With PBE0-D3(BJ)//ωB97X-D3(BJ), we obtain for gaseous Si(NHMe) (name: (methylamido)silicon) (remark: not checked against measurements) a vertical ionization energy of 6.82 eV and an adiabatic ionization energy of 6.76 eV.
With r²SCAN, we obtain for the C-Si pair (C_{N}–Si_{N}) in β-Si3N4 (charge state 0, at the N site with 3 Si neighbors at 1.73 Å) (remark: such values missed their lab check; the frozen core may make Si's shifts 10 to 20% too large) an initial-state Si 2p binding-energy shift from the perfect crystal (one atom 1.0 Å from the defect's centre) of -3.08 eV, an initial-state Si 2p binding-energy shift from the perfect crystal (mean over 3 atoms 2.2 Å from the defect's centre) of -0.20 eV, an initial-state Si 2p binding-energy shift from the perfect crystal (mean over 3 atoms 2.6 Å from the defect's centre) of -0.75 eV and an initial-state Si 2p binding-energy shift from the perfect crystal (mean over 3 atoms 4.8 Å from the defect's centre) of 0.23 eV.
With HSE06 on r2SCAN geometries, we obtain for an In atom (neighbours O at 2.04, 2.05, 2.09 and 2.09 Å; nearest metal Ga at 2.83 Å; 4.62 Å from the defect) at an O vacancy holding one H (charge 0; as H on metal; the missing O was bonded to 2 Ga and 1 Zn; nearest metals Ga at 1.7 Å, Zn at 2.0 Å, Ga at 2.8 Å, Ga at 3.3 Å and Ga at 3.3 Å) in amorphous indium gallium zinc oxide with an atomic ratio of In:Ga:Zn = 1:3:2 (remark: not checked against measurements; a learned potential made the glass; it may ionize in a larger cell; this method's Ga and In couplings were 30 to 70% too small in two measured radicals; the isotropic part lacks core polarization; this form is never the stable one in HSE06) an isotropic ¹¹⁵In hyperfine coupling of 249 MHz, a principal ¹¹⁵In hyperfine value (smallest in size) of 233 MHz, a principal ¹¹⁵In hyperfine value (middle in size) of 239 MHz and a principal ¹¹⁵In hyperfine value (largest in size) of 276 MHz.
Calculations on a surface Hf atom (bonded to 4 O and 2 H; 0.9 Å below the adsorbate-free surface's top heavy atom) beside reacted SiH4 (split into SiH3 (on Hf and O) and H (on Hf)) on bare monoclinic HfO2(001) (coverage 0.95 per nm²) with HSE06 ΔSCF on r2SCAN+rVV10 geometries (remark: its lab check passed, but had no case like this; the surface is metastable, as it has a lower form; its calibration, in a metal, may not carry over; other products may be lower; less sure for a transition metal in a compound) yield a core-level Hf 4f7/2 binding energy (from the vacuum level of the adsorbate-free surface, calibrated to one measured line) of 21.98 eV.
Calculations on the O knock-on in SiO2 (alpha-quartz phase, 2 bonds to Si, simulation cell of 180 atoms at 0 K, initial velocity roughly 3° from [11-20] and 22° from head-on to a bonded neighbour, O atom 4.9 Å forward along that line and 0.3 Å off it) with r2SCAN molecular dynamics yield a farthest excursion of the struck atom (after a recoil of 35.7 eV) of 3.65 Å, a farthest excursion of the struck atom (after a recoil of 39.1 eV) of 4.88 Å and a farthest excursion of the struck atom (after a recoil of 42.8 eV) of 5.94 Å.
With ωB97X-D3(BJ), we obtain for the gas-phase conversion of MoO2Br2 to MoO2(SiH3)Br via silylation by Si2H6 with release of SiH3Br (remark: a species has a lower, rearranged form) a Mo-Si distance (new bond in the first product) of 2.55 Å, a Mo-Si Mayer bond order (new bond in the first product) of 0.94 and a Hirshfeld charge on the Mo in the first product of 0.75 e.
Calculations on a Ti interstitial in As2Se3 [C2/m] with r2SCAN+rVV10 (remark: this charge state isn't settled) yield a distance from the Ti atom to its nearest neighbour, Se (charge -2) of 2.38 Å.
With scalar-relativistic ωB97M-V, we obtain for an isolated neutral Tc–Ru atom pair (lowest state identified, atoms colliding head-on, vs. initial relative kinetic energy) (remark: not checked against measurements) a distance of closest approach (at 1 eV) of 1.661 Å, a distance of closest approach (at 3 eV) of 1.606 Å, a distance of closest approach (at 10 eV) of 1.486 Å, a distance of closest approach (at 30 eV) of 1.327 Å, a distance of closest approach (at 100 eV) of 1.112 Å and a distance of closest approach (at 300 eV) of 0.905 Å.
With DFT-LDA, we obtain for the non-polar Pbcn phase of HfO2 with 3.12% of the cations replaced by Cd and 1.56% of the O sites vacant for charge compensation (unstressed, disorder represented by a single Hf31CdO63 quasirandom cell) (remark: not checked against measurements) a shortest edge of the pseudocubic cell of 4.909 Å, a middle edge of the pseudocubic cell of 5.142 Å and a longest edge of the pseudocubic cell of 5.600 Å.
Calculations on the N knock-on in AlN [P6_3mc] (wurtzite, PKA bonded to 4 Al, 192-atom supercell at 0 K, recoil direction [-0.37 1 -0.63 0.32], 20° from the direction to a bonded neighbor, impact parameter 0.7 Å with the Al atom 1.8 Å ahead) with r2SCAN molecular dynamics yield a farthest excursion of the struck atom (after a recoil of 39.1 eV) of 3.14 Å and a farthest excursion of the struck atom (after a recoil of 42.8 eV) of 3.21 Å.
With r2SCAN+rVV10, we obtain for planar-constrained hexagonal h-GaN with 8.33% of the cations replaced by Mg and 8.33% by Si (unstressed, disorder represented by a single Ga40Mg4Si4N48 quasirandom cell) (remark: not checked against measurements) a lattice constant a of 3.307 Å and a lattice constant c of 4.598 Å.
With RPBE//rev-vdW-DF2, we obtain for the reaction Ni(Me-amd)* → Ni(CH3NC(CH3)NCH2)* + H* on Ni/Si-terminated NiSi(111) (Me-amd: N,N'-dimethylacetamidinate) (remark: the barrier may be too low, as DFT didn't follow the whole path) an activation barrier from the adsorbed reactant of 1.48 eV.